Calculated properties

Within r2SCAN+rVV10, an F atom (in F5W; bonded to W, and to W of the surface; one of 4 alike) of the adsorbed product of the step WF6 → WF5* + F* on adsorbate-free W(110) (θ = 0.88 nm⁻²) (remark: the product may have lower forms) is found to have a length of the F–W bond of 1.98 Å, a bond length between adsorbate F and surface W of 2.20 Å and a height z (z = 0 at the top heavy atom of the adsorbate-free surface) of 2.2 Å. Within HSE06 on r2SCAN+rVV10 geometries, an isolated slab with 2 metal-atom layers built from bulk ferroelectric Pca21 HfO₂ in the (001) orientation (polar c axis, OH⁻ groups added to the positive face and H⁺ ions to the negative face, 1 of each per 26 Å² surface cell) (remark: not checked against measurements) is found to have a specific surface energy (mean of both faces, relative to the crystal and free H2O at 0 K) of 1.14 J/m², a ΔE vs. bulk m-phase (P21/c) and free H₂O at 0 K of 1007.0 meV per cation and a bulk energy of the parent phase with respect to monoclinic P21/c bulk of 72.4 meV per cation. cubic Li₂PtGa (space group F-43m, cubic) (cell and coordinates from the r²SCAN meta-GGA) was studied in r2SCAN + spin-orbit coupling, where its ballistic conductance per unit area across the (001) plane equals 0.862 ×10¹⁵ S/m², its ballistic conductance per unit area across the (110) plane equals 0.825 ×10¹⁵ S/m² and its ballistic conductance per unit area across the (111) plane equals 0.824 ×10¹⁵ S/m². Within rev-vdW-DF2//r2SCAN+rVV10, the reaction N-H* + Ru(PhEt)(Et-chd) → N-Ru(Et-chd)(PhEt·H)* (Ru(PhEt)(Et-chd) = (1-ethyl-1,4-cyclohexadiene)(ethylbenzene)ruthenium) at a full inhibitor layer of acetic acid (bound by AcOH + NH2* → C2H3O2* + NH3; 4.3 per nm²), less one molecule per cell, on amorphous Si₃N₄ with 4.3 NH₂ and 4.3 NH per 100 Å² of surface (simulation cell cross-section 1.16 nm²) (remark: not checked against measurements; a spectator ligand has slipped on or left its metal; an unconfirmed saddle; crowded by its periodic images; its edge-sharing tetrahedra may be unusually reactive; one patch of a glass that a learned potential made; the slab has a lower form) is found to have an Ea from the adsorbed state of 2.71 eV. Within LAK on r2SCAN geometries, a Ga atom (bonded to 4 O; to 5 O without the defect; 2.28 Å from the defect) at an O vacancy (charge +2; the missing O was bonded to 1 In, 2 Ga and 1 Zn; nearest metals Ga at 2.1 Å, In at 2.2 Å, Ga at 2.3 Å, Zn at 2.4 Å and Ga at 3.6 Å) in amorphous InGaZnO₄ quenched at 270 K/ps (remark: such values missed their lab check; a learned potential made the glass; the sign means little, as η is near 1) is found to have a C_Q(⁷¹Ga) of 17.4 MHz. Within r2SCAN-D4//ωB97X-D3(BJ), the gas-phase dissociative electron attachment e⁻ + GeMe → Ge + CH3⁻ (remark: not checked against measurements; an atom's spin-orbit lowering may be too small) is found to have a thermochemical threshold at 0 K of 2.63 eV. Interstitial iron in wurtzite gallium mononitride (space group P6₃mc, hexagonal) (charge +2, spin 2, about Cs symmetry, nucleus: Ga with 4 N at 1.93 to 1.99 Å, 3.91 Å from the atom with the most spin) was studied in r2SCAN on HSE06 geometries, where its nuclear quadrupole coupling constant (NQCC) of gallium-69 equals 19.0 MHz and its Voronoi spin population of the atom equals 0.017 electrons. the gas-phase dissociation SeCl3⁻ → SeCl2⁻ + Cl was studied in ωB97M-V//ωB97X-D3(BJ) (remark: not checked against measurements), where its ΔE of dissociation at 0 K equals 2.60 eV.